Computed values

Task: estimate the r2SCAN+rVV10 result for a free-standing HfO$_{2}$ slab (parent phase: polar orthorhombic Pca21, orientation: (011), cation layers: 8) (polar c axis, coverage of 3 H$_{2}$O per 37 Å² on each face) (remark: not checked against measurements; includes the effect of the field from its faces' net charge).
Answer: surface excess energy per unit area relative to the parent crystal and gaseous H$_{2}$O at 0 K, averaged over both sides 0.080 J/m2 and E − E$_{ref}$ (ref.: bulk monoclinic P21/c with isolated H$_{2}$O at 0 K) 67.9 meV per cation